Calculated properties

r2SCAN+rVV10 run on Ba2RhIr [R3m] finished: zz component of the Rh electric-field-gradient tensor in its principal axis system = 5.49 ×10²¹ V/m², EFG asymmetry (Rh) = 0.00